Relaxed structures from a DFT study of the reaction HCOOH* → HCO* + OH* on Ru(10-15) precovered with 8.9 O per nm²

They can include metastable forms and reference structures, such as a clean host or a free molecule. Learned potentials proposed many of the starting structures, and made any amorphous part.

A slab (O12Ru80), relaxed in rev-vdW-DF2 with the first 40 atoms held:
92
Lattice="12.5651 0 0 -1.1695 10.7792 0 0 0 25" pbc="T T F"
Ru 6.883 0.747 6
Ru 6.591 3.442 6
Ru 6.299 6.136 6
Ru 6.006 8.831 6
Ru 0.308 0.034 6.134
Ru 0.016 2.728 6.134
Ru -0.276 5.423 6.134
Ru -0.569 8.118 6.134
Ru 4.544 1.856 6.803
Ru 4.252 4.551 6.803
Ru 3.96 7.246 6.803
Ru 3.667 9.941 6.803
Ru 10.535 1.143 6.937
Ru 10.242 3.838 6.937
Ru 9.95 6.533 6.937
Ru 9.657 9.227 6.937
Ru 2.498 0.271 7.607
Ru 2.205 2.966 7.607
Ru 1.913 5.661 7.607
Ru 1.621 8.355 7.607
Ru 8.196 2.252 7.741
Ru 7.903 4.947 7.741
Ru 7.611 7.642 7.741
Ru 7.318 10.337 7.741
Ru 0.159 1.381 8.411
Ru -0.134 4.075 8.411
Ru -0.426 6.77 8.411
Ru -0.718 9.465 8.411
Ru 6.149 0.667 8.544
Ru 5.857 3.362 8.544
Ru 5.564 6.057 8.544
Ru 5.272 8.752 8.544
Ru 10.385 2.49 9.214
Ru 10.092 5.185 9.214
Ru 9.8 7.88 9.214
Ru 9.508 10.574 9.214
Ru 3.81 1.777 9.348
Ru 3.518 4.471 9.348
Ru 3.225 7.166 9.348
Ru 2.933 9.861 9.348
Ru 8.372 0.898 10.018
Ru 8.07 3.61 10.009
Ru 7.748 6.303 9.989
Ru 7.451 8.979 9.989
Ru 1.77 0.18 10.143
Ru 1.458 2.889 10.095
Ru 0.874 8.274 10.123
Ru 1.19 5.577 10.164
Ru 5.972 2.017 10.79
Ru 5.676 4.715 10.814
Ru 5.386 7.402 10.84
Ru 5.09 10.089 10.809
Ru 11.948 1.287 10.937
Ru 11.639 3.998 10.903
Ru 11.4 6.689 10.917
Ru 11.122 9.372 10.919
Ru 3.956 0.432 11.613
Ru 3.693 3.138 11.648
Ru 3.378 5.818 11.607
Ru 3.096 8.521 11.637
Ru 9.375 5.089 11.748
Ru 8.804 10.503 11.746
Ru 9.585 2.411 11.824
Ru 9.115 7.802 11.821
Ru 1.571 1.517 12.34
Ru 1.221 4.223 12.38
Ru 7.587 0.906 12.482
Ru 7.319 3.449 12.472
Ru 6.965 6.177 12.503
Ru 1.012 6.832 12.456
Ru 6.651 8.938 12.51
Ru 0.691 9.734 12.474
Ru 11.588 5.276 13.124
Ru 12.176 0.029 13.223
Ru 11.796 2.651 13.199
O 8.799 6.33 13.228
Ru 11.341 8.08 13.209
O 8.476 9.163 13.211
Ru 5.319 1.91 13.348
O 2.472 2.999 13.28
O 1.967 8.394 13.256
Ru 5.095 4.627 13.378
Ru 4.814 7.316 13.373
Ru 4.506 10.07 13.372
O 8.58 2.297 13.599
O -0.114 6.692 14.159
O -0.365 9.57 14.218
O 11.703 1.374 14.542
O 5.308 0.574 14.726
O 4.993 3.252 14.685
O 4.876 5.97 14.724
O 4.596 8.677 14.688
